Formula	System	Functional	Remark	Result
α-cristobalite SiO2(101) with 4.9 single silanols per nm²	etch step (*NH)(*O)2SiF + CH3F(g) → (*NH)(*O)SiF2 + *OCH3 (CH3F breaking the Si-O back bond; NH in place of one of the site's O neighbours), 1.63 nm² cell	r²SCAN+rVV10	-	E_HOMO (slab, before reaction, vs. vacuum) -7.45 eV; slab conduction band minimum (CBM) including surface states, relative to vacuum, before reaction -1.46 eV; out-of-plane dipole change per cell at the transition state (relative to the surface before reaction, positive outwards) 0.28 e Å
initially bare α-Al2O3(0001) with 2.9 × 10¹⁴ O atoms/cm² each replaced by 2 Cl	periodic surface cell, 1.37 nm² in area	HSE06//r²SCAN+rVV10	-	VBM position of the slab on the absolute vacuum scale -8.71 eV; LUMO level of the slab relative to vacuum -3.85 eV
Si(100)-(2×1):Cl with one Cl per dimer atom	etch step (*Si)2(*SiCl)Si• + CH3F(g) → (*Si)2(*SiCl)SiF + CH3(g) (the dangling bond taking F from CH3F), simulation box with 1.18 nm² in-plane area	r²SCAN+rVV10	its k-points omit Γ, so the gap may be too wide	E_HOMO (slab, before reaction, vs. vacuum) -6.07 eV; slab conduction band minimum (CBM) including surface states, relative to vacuum, before reaction -4.94 eV; highest occupied energy level of the slab relative to vacuum after the reaction step and removal of any gaseous product -6.27 eV
amorphous Si3N4 with 4.3×10¹⁴ cm⁻² NH2 and 4.3×10¹⁴ cm⁻² NH	inhibitor layer of (3-aminopropyl)triethoxysilane (bound by APTES → SiC9H22NO3* + H*, opening a bond of the surface), lateral cell area 1.16 nm², 0.9 molecules per square nanometre	r²SCAN+rVV10	one patch of a glass that a learned potential made; sensitive to the site; the slab has a lower form; this layer may not form	highest occupied Kohn-Sham eigenvalue of the slab, measured from the vacuum level -4.24 eV; slab CBM vs. vacuum -0.66 eV